Computed values

r2SCANh predicts that Zn₃CdSeS₂Te [Cm] has an energy of mixing from CdZn3S3Te and CdZn3Se3Te in the Cm structure of 5.729 meV/atom.